Computed values

compound; system; method; remark; result
non-crystalline HfO2 with 6.7 surface OH groups per square nanometer; "GaCl3 adsorbed on a full inhibitor layer of (dimethylamino)trimethylsilane (bound by SiMe3(NMe2) + H* → SiC3H9* + C2H7N; 2.5 per nm²), 1.19 nm² cell"; r2SCAN+rVV10; one patch of a glass that a learned potential made; "nearest-neighbour distance from the molecule's Cl to surface Hf 3.01 angstrom; nearest-neighbour distance from the molecule's Ga to surface O 1.89 angstrom; z(Ga, precursor) − z(top heavy atom, undisturbed layer) -2.9 angstrom; net Bader charge on the adsorbed molecule -0.13 e"
bare TiN(100); "tricarbonyl(trimethylenemethane)ruthenium adsorbed on a full inhibitor layer of p-toluidine (bound by toluidine → C7H8N* + ½ H2; 5.6 per nm²), less one molecule per cell,, 1.78 nm² cell"; transition-state theory on optB88-vdW//r2SCAN+rVV10; "not checked against measurements; its electronic state is in doubt; with estimated vibrations"; "log10 of the rate coefficient for molecular desorption in s⁻¹ at 150 °C 11.5; log10 of the rate coefficient for molecular desorption in s⁻¹ at 250 °C 12.6"